crystal  symmetry  method  conduction-band effective mass [mₑ]
Ag$_4$I$_3$Br  I$\bar{4}$2m  GFN1-xTB (tight binding)  0.41